{"compound": "SiMe3Cl adsorbed on bare bixbyite In2O3(111)", "system": "molecularly adsorbed at 0.56 per nm²", "method": "r2SCAN+rVV10", "remark": "at best metastable, as a reacted form is lower in r2SCAN+rVV10", "minimum Cl-In distance between adsorbate Cl and surface In [Å]": 2.94, "largest change in Si-Cl bond length on adsorption [Å]": 0.083, "largest change in Si-C bond length on adsorption [Å]": -0.011}